Computed values

P1 Rb3 Se4 [I$\bar{4}$3m] by rev-vdW-DF2 => total magnetic moment per atom 0.00 μB/atom